Simulation summary

Task: estimate the r2SCAN on r2SCAN+rVV10 geometries result for a surface Si atom (bonded to 4 Ni and Si, and to C of the adsorbate; level with the adsorbate-free surface's top heavy atom; one of 2 alike) beside intact adsorbed pyrrole on clean NiSi(010) (Pnma setting, b the shortest axis) (coverage 0.89 per nm²) (remark: the thin slab distorts; the surface is metastable, as it has a lower form).
Answer: ground-state QTAIM charge of Si 0.89 e, net Bader charge of the core-ionized silicon atom, core-hole charge included -0.01 e and full span of initial-state Si 2p3/2 XPS shifts within the set of like atoms (highest − lowest) 0.18 eV

Q: What does optB88-vdW//rev-vdW-DF2 give for NH2NH adsorbed on Mo(110) precovered with 1.1 PhMe per nm² (1.75 nm² cell) (remark: the same calculation in rev-vdW-DF2 missed its lab check on clean surfaces)?
A: The energy of formation from NH3(g) and H2(g) is -0.27 eV.

Q: What does ωB97X-D3(BJ) give for the product complex of the gas-phase ligand exchange Ta(CH3O)5 + Zn(C2H5)2 → Ta(C2H5)(CH3O)4 + Zn(C2H5)(CH3O) (singlet)?
A: The Zn-O bond distance (bond that forms during the reaction) is 2.06 angstrom and the zinc-oxygen bond order from Mayer analysis for the bond that the reaction forms is 0.33.

Q: What does HISS give for V_OH defect (one H inside an O vacancy) in a-In-Ga-Zn-O with In:Ga:Zn = 5:1:6 (remark: a learned potential made the glass; not checked against measurements)?
A: The standard deviation over sites of the reaction energy per H for filling the vacancy from H2 gas, charge state 0 empty and +1 filled, Fermi level at the CBM is 0.36 eV.

Task: estimate the one-shot HSE06 on r2SCAN+rVV10 orbitals and geometries result for a free-standing (210) slab of antipolar orthorhombic (Pbca) HfO2 with 8 cation layers (indexed on a 10.0 × 5.2 × 5.0 Å cell, with 6 H2O taken up on each face per 73 Å² cell) (remark: the same calculation in r2SCAN+rVV10 missed its lab check).
Answer: surface energy σ (mean of both faces, relative to the crystal and free H2O at 0 K) -0.23 J/m² and ΔE_ads per H2O vs. the bare slab (exothermic if negative) -1.422 eV

Q: What does hybrid DFT (HSE06) give for a pair made of substitutional F on the O site and substitutional N on the O site in monoclinic zirconium dioxide (charge -1, spin 1/2, on the O site with 4 Zr at a mean 2.21 Å and the O site with 3 Zr at a mean 2.09 Å, about C1 symmetry, nucleus: N with 4 Zr at 2.11 to 2.22 Å, part of the defect, 4.58 Å from the atom with the most spin)?
A: The ¹⁴N A-tensor eigenvalue of smallest magnitude is 0.03 MHz, the intermediate-magnitude principal value of the ¹⁴N hyperfine tensor is 0.09 MHz, the A(¹⁴N) principal value (largest in magnitude) is 0.25 MHz and the core-polarization contribution to the ¹⁴N isotropic hyperfine coupling constant is -0.02 MHz.

Q: What does DFT (r2SCAN) give for an O atom (bonded to 1 In, 1 Ga and 1 Zn at 1.82 to 2.06 Å) (the 2nd highest in coupling of 3 such) in amorphous 1:3:6 indium-gallium-zinc oxide (defect-free, quenched sample 7) (remark: such values missed their lab check; a learned potential made the glass)?
A: The ¹⁷O quadrupolar coupling constant C_Q is 5.41 MHz and the asymmetry parameter η of the electric field gradient tensor is 0.21.

Task: estimate the r2SCAN with HSE06 band edges result for interstitial N in Zn2SnO4 (P4122) (in the growth that favours it most, with chemical potentials relative to the elements of -1.03 eV for N) (remark: a lower state may be missing; not checked against measurements).
Answer: formation energy at the VBM for charge state +2 1.86 eV, formation energy at the VBM for charge state +1 3.16 eV, formation energy at the VBM for charge state 0 5.38 eV, formation energy at the VBM for charge state -1 8.60 eV and formation energy ΔE_f with the Fermi level at the center of the bandgap 4.79 eV

Q: What does transition-state theory on HSE06//r2SCAN+rVV10 with r2SCAN+rVV10's prefactor give for a single Sn adatom on Si(111), with one H on each top Si atom (remark: the same calculation in r2SCAN+rVV10 missed its lab check on barriers; it has partly or wholly broken a bond of the surface; assumes that the spin changes freely along the path)?
A: The per-path rate constant for hopping in the lowest-barrier direction at 25 °C is 0.00089 s⁻¹, the per-path rate constant for hopping in the lowest-barrier direction at 100 °C is 1.3 s⁻¹, the per-path rate constant for hopping in the lowest-barrier direction at 250 °C is 5500 s⁻¹ and the per-path rate constant for hopping in the lowest-barrier direction at 400 °C is 560000 s⁻¹.

Task: estimate the ωB97X-D3(BJ) result for the gas-phase reaction Si(CH3)4 + CH3SH → Si(CH3)3(SCH3) + CH4.
Answer: molar activation entropy from infinitely separated reactants along the singlet reaction path at 1 bar and 298 K -156.3 J/(mol K) and ΔZPVE from the separated reactants to the singlet TS 1.8 kJ mol⁻¹

Q: What does hybrid DFT (HSE06) give for a single oxygen vacancy near the interface between (100)-oriented orthorhombic Hf0.5Zr0.5O2 and the amorphous Al2O3 beneath it (3.9 Å into the amorphous Al2O3 from interface 2, at a site bonded to 3 Al) (remark: one site in one model; a metastable level; not converged with the cell's size; this method missed its lab check; includes rebonding)?
A: The vertical transition level ε_v(+1 → 0) above the orthorhombic Hf0.5Zr0.5O2 valence band maximum is 5.37 eV, the structural relaxation energy after vertical charging, q = +1 to q = 0 is 1.92 eV, the vertical transition level ε_v(0 → +1) above the orthorhombic Hf0.5Zr0.5O2 valence band maximum is 1.59 eV, the structural relaxation energy after vertical charging, q = 0 to q = +1 is 1.86 eV and the mass-weighted structural difference between the equilibrium geometries in charge states +1 and 0 is 5.8 amu^½ Å.

Task: estimate the hybrid DFT (HSE06) result for Pd in an interstitial position in rhombohedral PZT 50/50 (Pb2ZrTiO6) (R3m) (with the pure elements as reservoirs) (remark: a lower state may be missing; a hybrid suits this metal reservoir poorly; not checked against measurements).
Answer: formation energy ΔE_f with the Fermi level at the center of the bandgap 2.14 eV, most stable charge state with the Fermi level at midgap 2 e, formation energy at the VBM for charge state +4 -3.47 eV, formation energy at the VBM for charge state +3 -2.70 eV, formation energy at the VBM for charge state +2 -1.78 eV and formation energy at the VBM for charge state +1 0.36 eV

Q: What does hybrid DFT (HSE06) give for a Sn-vacancy complex in cubic carbon (C) (Fd-3m) (charge 0, spin 1, about D3d symmetry)?
A: The N↑ − N↓ summed over all C atoms is 2.00 electrons and the N↑ − N↓ summed over all Sn atoms is 0.00 electrons.

Task: estimate the HSE06 on r2SCAN geometries result for an O atom (bonded to 4 Ga; to 3 Ga without the defect; 4.00 Å from the defect) at an O vacancy with one H 3.2 Å away (charge -1; as H on metal; the missing O was bonded to 3 Ga; the metals nearest to the vacant site are Ga at 1.6 Å, In at 1.8 Å, Ga at 2.1 Å, Ga at 3.1 Å and Ga at 3.4 Å) in amorphous ternary oxide containing indium and gallium in a mole ratio of 1 to 5 (remark: such values missed their lab check; a learned potential made the glass; metals trap two of the electrons, and in HSE06 such forms are almost never as stable as charge +1; the sign means little, as η is near 1).
Answer: ¹⁷O quadrupolar coupling constant C_Q 1.52 MHz

Task: estimate the ωB97M-V/SMD//B3LYP-D4 result for the reaction intermediate for Si–O bond cleavage by F⁻ in SiF3-OSiH3 (SiO2 cluster model) in aqueous solution (no further explicit waters, etchant at 1 mol/L, associative path; at this point: adduct).
Answer: WBI of the Si–O bond to the leaving group 0.68, q_IAO(central Si) 2.05 e and IAO charge on the leaving O -1.03 e

Task: estimate the binary-encounter-Bethe (BEB) theory on G0W0 levels//ωB97X-D3(BJ) result for gaseous aniline (remark: this method missed its lab check).
Answer: peak total electron-impact ionisation cross-section 17.0 Å²